{"compound": "V_O + 2F defect close to the β-Ga2O3(-201)/amorphous SiO2 interface", "system": "β-Ga2O3, 1.0 Å from interface 1", "method": "HSE06", "remark": "one site in one model; this method missed its lab check", "(+1/0) defect level above EV of β-Ga2O3 [eV]": 0.87}
{"compound": "an O vacancy near the interface of amorphous Al2O3 on β-Ga2O3(-201)", "system": "0.7 Å into the amorphous Al2O3 from interface 2", "method": "HISS", "remark": "one site in one model; a metastable level in HSE06; a lower structure may be missing; the same calculation in HSE06 missed its lab check", "(+2/+1) defect level above EV of β-Ga2O3 [eV]": 4.67}